| Formula | Space group | Method | Energy of mixing from Sr2As and Ca2As in the I4/mmm structure [meV/atom] |
|---|---|---|---|
| orthorhombic SrCa₃As₂ | Immm, #71 | r²SCAN+D4 | 60.54 |